BLYP predicts that Al substituting for Cd (site 2 of 3) in CdZnTe2 [C2] (1 in 9) (remark: doubtful: it includes the strain energy of another functional's geometry) has a ΔE_sub of 0.4 eV.
MACE-MPA-0 (machine-learned potential) gives a C_O center (5-fold site) in Sr2PbO4-type Cd2SnO4 (1 in 16) a ΔE_sub of 7.2 eV.
DFT-HSE06 gives a Si_Al center (site 1 of 3) in Ag4Al3 [#107] (1 in 15) a ΔE_sub of 0.7 eV.
DFT-r2SCAN gives an In_Mo center in MoIr3 [#194] (1 in 6) a ΔE_sub of 1.0 eV.
DFT (LDA) gives an Al_Ga center in Y2Ir3Ga [#166] (1 in 4) (remark: doubtful: it includes the strain energy of another functional's geometry) a ΔE_sub of -0.5 eV.
DFT-r2SCAN gives a Mn_Li center in cation-ordered rock-salt Li3NbO4 (1 in 12) a ΔE_sub of 2.6 eV.
PET-OMat-S (machine-learned potential) predicts that a Pd_Pt center (4-fold site) in Sr2Pt3AgSn4 [#115] (1 in 12) has a ΔE_sub of 0.1 eV.
DFT-HSE06 gives a Pb_Ir center in LaIrSiN [#129] (1 in 8) a ΔE_sub of 5.3 eV.
DFT-r2SCAN gives a Co_Cu center in orthorhombic CuGeO3 (1 in 6) (remark: not the ground state; doubtful: it includes the strain energy of another functional's geometry) a ΔE_sub of -0.5 eV.
BEEF-vdW predicts that a Sb_Se center (site 2 of 2) in NbSe2 [#194] (1 in 32) (remark: doubtful: it includes the strain energy of another functional's geometry) has a ΔE_sub of 1.8 eV.
TM gives Cu substituting for Ir in Mg4IrZn [I4/mcm] (1 in 8) (remark: doubtful: it includes the strain energy of another functional's geometry) a ΔE_sub of 1.0 eV.
DFT-PBEsol predicts that a Pt_Cu center in Nb4CuSi [#124] (1 in 4) has a ΔE_sub of -1.4 eV.
DFT-r2SCAN gives a Sn_P center in skutterudite IrP3 (1 in 24) a ΔE_sub of 2.1 eV.
BEEF-vdW predicts that a Se_Br center (site 2 of 3) in CuFeBr3I [#1] (1 in 12) (remark: doubtful: it includes the strain energy of another functional's geometry) has a ΔE_sub of 1.5 eV.
DFT-r2SCAN predicts that a Ge_Si center in CaFe2Si2 [#139] (1 in 10) has a ΔE_sub of 0.2 eV.
DFT-PBEsol gives a S_Br center in H6AlO4Br [#15] (1 in 4) a ΔE_sub of 3.0 eV.